Simulation summary

formula, space group, case, method, remark, result, lab value
trigonal HfSnSSe₃, P3m1, -, LDA, doubtful: the gap is so narrow that the bands may be inverted, harmonic average of the effective mass of holes over crystal directions 0.270 m_e, -
rhombohedral NaICl₂, R3̄m, -, PBEsol+D3(BJ), -, harmonic average of the effective mass of holes over crystal directions 1.226 m_e, -
21R-silicon carbide, R3m, (0001) in-plane biaxial strain of +1.6%, r²SCAN, -, harmonic average of the effective mass of holes over crystal directions 0.488 m_e, "SiC (6H, P63mc): hole mass = 1 m_e (p-type, Hall measurements)"
tetragonal InGa₂P₃, I4̄m2, "under uniaxial strain of -3.6% in the [100] direction, other dimensions fixed", rev-vdW-DF2, -, "harmonic average of the effective mass of holes over crystal directions 0.172 m_e; energy difference ΔE with respect to the unstrained lattice 12.79 meV per atom; σ (uniaxial, tension positive) -5.284 GPa", -
orthorhombic SiGe, Imm2, +0.8% uniaxial deformation along [100], GFN1-xTB (tight binding), doubtful: the gap is so narrow that the bands may be inverted, harmonic average of the effective mass of holes over crystal directions 0.184 m_e, -
Al2S3, Cc, on the lattice of Ga2S3, rev-vdW-DF2, -, harmonic average of the effective mass of holes over crystal directions 1.438 m_e, -
tetragonal BaSrHf₂O₆, P4/mmm, "[110], [001] shear strain component = +2.4%", rev-vdW-DF2, -, harmonic average of the effective mass of holes over crystal directions 1.159 m_e, -
trigonal SnSi₇C₈, P3m1, "[112̄0], [0001] shear strain component = +2.25%", LDA, -, harmonic average of the effective mass of holes over crystal directions 0.680 m_e, -
monoclinic In₃GaTeSe₃, Cm, -1% uniaxial deformation along [001], PBE+D3(BJ), -, "harmonic average of the effective mass of holes over crystal directions 0.131 m_e; energy difference ΔE with respect to the unstrained lattice 0.588 meV per atom; σ (uniaxial, tension positive) -0.551 GPa", -
Sb2STe2, R3m, -, PBE+D3, -, harmonic average of the effective mass of holes over crystal directions 0.200 m_e; shear modulus (VRH average) 23.02 GPa; VRH Young's modulus 57.58 GPa; C11 81.28 GPa; C12 26.24 GPa, -
rhombohedral magnesium metasilicate (MgSiO₃), R32, -, r²SCAN, -, harmonic average of the effective mass of holes over crystal directions 2.807 m_e, -
orthorhombic Cs₃Na₃O₂Br₂, Fmmm, -, PBE, doubtful, harmonic average of the effective mass of holes over crystal directions 1.069 m_e, -
Li3PbGaTe4, P-43m, -, PW91, doubtful, harmonic average of the effective mass of holes over crystal directions 0.512 m_e, -
monoclinic SnSi₅Ge₆, Cm, +1.2% uniaxial deformation along [100], PBE, doubtful: the gap is so narrow that the bands may be inverted, harmonic average of the effective mass of holes over crystal directions 0.089 m_e, -
monoclinic Sc₃In₃AlN₇, Cm, (001) in-plane biaxial strain of +2%, PBE, doubtful, harmonic average of the effective mass of holes over crystal directions 0.929 m_e, -
orthorhombic W₃MoSe₈, Pmm2, (010) in-plane biaxial strain of +1.5%, GFN1-xTB (tight binding), -, "harmonic average of the effective mass of holes over crystal directions 0.672 m_e; energy difference ΔE with respect to the unstrained lattice 5.041 meV per atom; average in-plane normal stress (+ tensile, − compressive) 2.724 GPa", -
trigonal Hf₂ZrS₃Se₃, P3m1, (0001) in-plane biaxial strain of -1.5%, r²SCAN+D3(BJ), doubtful: the gap is so narrow that the bands may be inverted, harmonic average of the effective mass of holes over crystal directions 0.265 m_e, -
Bi₂Sb₄Te₉, -, "nanosheet, biaxial strain ε∥ = +1%", PBE, -, harmonic average of the effective mass of holes over crystal directions 1.174 m_e; energy difference ΔE with respect to the unstrained lattice 1.415 meV per atom; mean normal membrane stress (tension positive) 0.679 N/m, -
orthorhombic GaAlP₂, Pmn2₁, in the GaAlAs₂ lattice, PBEsol, -, harmonic average of the effective mass of holes over crystal directions 0.225 m_e, -
triclinic Li₂BiSbF₁₂, P1̄, -, PBEsol, doubtful, harmonic average of the effective mass of holes over crystal directions 7.468 m_e, -
ScAl3O6, R3, -, WC, doubtful, harmonic average of the effective mass of holes over crystal directions 1.056 m_e, -
monoclinic GeSn₂N₄, P2₁/m, "under uniaxial strain of +3% in the [001] direction, other dimensions fixed", PBEsol, doubtful: the gap is so narrow that the bands may be inverted, harmonic average of the effective mass of holes over crystal directions 4.005 m_e, -
monoclinic Al₄Te₂SeS, Cm, -, LDA, -, harmonic average of the effective mass of holes over crystal directions 0.364 m_e, -
Li2SrGeS4, I-42m, -0.8% biaxial strain in the (001) plane, PBE, -, harmonic average of the effective mass of holes over crystal directions 0.770 m_e, -